[rev-vdW-DF2] the reaction CCHCHCO* → CHCHC* + CO* on Rh(211) (remark: not checked against measurements): reaction energy for separately adsorbed reactants and products = -1.01 eV
[PBE0-D3(BJ)//ωB97X-D3(BJ)] the product complex of the gas-phase ligand exchange AlF3 + Zn(C2H5)2 → Al(C2H5)F2 + Zn(C2H5)F, singlet (remark: not checked against measurements): relative enthalpy at 298 K (vs. separated reactants) = -129.7 kJ mol⁻¹